DFT results

the aqueous conversion of [Bi(C2H5O7P2)(OH)(H2O)4]⁻ (distorted pentagonal bipyramidal, singlet, ligand bound by 2 phosphoryl O, protonated at alcohol O and phosphoryl O) to [Bi(C2H4O7P2)(H2O)2]⁻ (square pyramidal, singlet, ligand bound by 1 alcohol O and 2 phosphoryl O, protonated at phosphoryl O), balanced by liquid water; ligand, in any protonation state: 1-hydroxyethane-1,1-diphosphonate by r2SCAN-D4/SMD//B3LYP-D4 with no outer waters (remark: not checked against measurements) → ΔG°(25 °C) -13.8 kJ mol⁻¹
CoSi2-on-CoSi2(111) thermal ALD (Si termination, Co(iPr-dad)2 precursor, then SiH2I2 reactant), doses: 10 Pa for 2 s then 100 Pa for 10 s, with 5 s purges, iPr-dad: 1,4-diisopropyl-1,4-diazabutadiene by a mean-field microkinetic model on rev-vdW-DF2 (worse than guessing on published processes) (remark: this model missed its lab check; growth from the precursor alone may be false; the model has no sink for the precursor's carbon, so any that stays limits growth; no growth of CoSi2, with solid C favoured; that may be false, as this functional puts deposition too far uphill) → net Co loading per cycle at T = 100 °C 0.00 atoms/nm², net Si loading per cycle at T = 100 °C 0.00 atoms/nm², net Co loading per cycle at T = 200 °C 0.00 atoms/nm², net Si loading per cycle at T = 200 °C 0.00 atoms/nm², net Co loading per cycle at T = 300 °C 0.00 atoms/nm², net Si loading per cycle at T = 300 °C 0.00 atoms/nm²
gas-phase dissociative electron attachment e⁻ + tBuCOOH → tBu + HOCO⁻, parent molecule: pivalic acid by CCSD(T)//ωB97X-D3(BJ) (remark: not checked against measurements) → E_th (thermochemical, 0 K) 2.40 eV
amorphous In-Ga-Zn oxide (In:Ga:Zn = 2:1:1), In atom (bonded to 4 O; to 5 O without the defect; 2.68 Å from the defect) at an O vacancy (charge 0; the missing O was bonded to 4 In; nearest metals In at 1.7 Å, In at 1.9 Å, In at 2.4 Å, In at 2.7 Å and In at 3.6 Å) by HSE06 on r2SCAN geometries (remark: such values missed their lab check, which had only other elements; a learned potential made the glass) → ¹¹⁵In NQCC (C_Q) -256 MHz